With HSE06-D3(BJ)//r2SCAN+rVV10, we obtain for the etch step (*Si)2(*SiH)Si• + SF6(g) → (*Si)2(*SiH)SiF + SF5(g) (the dangling bond taking F from SF6) on Si(100)-(2×1):H with one H per dimer atom (1.18 nm² slab model) (remark: its k-points omit Γ, so the gap may be too wide) a calculated thin-slab bandgap (before the etch step, surface states included) of 1.47 eV, a highest occupied orbital energy of the initial slab on the absolute vacuum scale of -5.29 eV, a slab conduction band minimum (CBM) including surface states, relative to vacuum, before reaction of -3.82 eV, a calculated thin-slab energy gap at the reaction saddle point, taking surface states into account of 1.08 eV, a calculated electronic band gap of the thin slab model at the end of the step, including surface states, with any evolved gas removed of 2.09 eV and an E_HOMO − E_vac of the slab (after the step, any gaseous product desorbed) of -5.70 eV.
With r2SCAN+rVV10, we obtain for the reaction O-H* + Nb(OEt)5 → O-Nb(OEt)4* + EtOH (first ligand exchange) on hydroxylated α-Al₂O₃(0001), with 15.3 bridging OH per nm² (lateral cell size 1.37 nm²) a calculated electronic gap of the thin slab model with its surface states prior to the reaction step of 4.96 eV, a calculated E_LUMO − E_HOMO of the thin slab in the TS configuration (surface states counted) of 3.73 eV and a calculated gap between the highest occupied and lowest unoccupied levels of the reacted thin slab (surface states included, any gaseous product removed) of 3.64 eV.
With r2SCAN+rVV10, we obtain for the etch step (*N)2(*NH)SiF + HF(g) + NH3(g) → (*N)2SiF2 + *NH2 + NH3(g) (HF breaking the Si-N back bond (to *NH), with NH3 as the proton's relay) on amorphous Si₃N₄ with NH₂ and NH surface densities of 4.3 and 4.3 nm⁻² (1.16 nm² slab cell, reaction at the Si with starting bonds of 1.61 Å to F and 1.70, 1.78 and 1.82 Å to N, of which the 1.70 Å one is cleaved) (remark: one patch of a glass that a learned potential made; one site of one small amorphous model; other bonds change too; the saddle covers only a later part of the step; the saddle may be that of another motion; the surface is metastable, as it has a lower form) a calculated thin-slab energy gap at the reaction saddle point, taking surface states into account of 3.73 eV.
Calculations on the etch step (*O)SiF3 + HF(g) + MeOH(g) → *OH + CH3OH(g) + SiF4(g) (HF breaking the last Si-O back bond, with MeOH as the proton's relay; once the site has reacted with 2 HF) on α-cristobalite SiO2(101) with 4.9 single silanols per nm² (1.63 nm² cell) with HSE06-D3(BJ)//r2SCAN+rVV10 yield a calculated thin-slab bandgap (before the etch step, surface states included) of 7.73 eV, a highest occupied orbital energy of the initial slab on the absolute vacuum scale of -9.20 eV, a slab conduction band minimum (CBM) including surface states, relative to vacuum, before reaction of -1.47 eV, a calculated electronic band gap of the thin slab model at the end of the step, including surface states, with any evolved gas removed of 7.48 eV, an E_HOMO − E_vac of the slab (after the step, any gaseous product desorbed) of -8.85 eV and a slab LUMO energy vs. vacuum after reaction, with any gas-phase product removed of -1.37 eV.